| crystal | system | method | remark | average a-axis dynamical effective charge of strontium [e] | ⟨Z*_bb⟩ of Sr [e] | mean Z*_cc(Sr) [e] | average a-axis dynamical effective charge of tin [e] | ⟨Z*_bb⟩ of Sn [e] | mean Z*_cc(Sn) [e] |
|---|---|---|---|---|---|---|---|---|---|
| Sn-alloyed SrZrO₃ perovskite with 6 Sn on the Zr sublattice per 8 formula units | one quasi-random cell, stress-free, space group P21/m, pseudocubic axes a ≤ b ≤ c | PBEsol on r²SCAN+rVV10 geometries | not checked against measurements | 2.54 | 2.54 | 2.48 | 4.36 | 4.37 | 4.33 |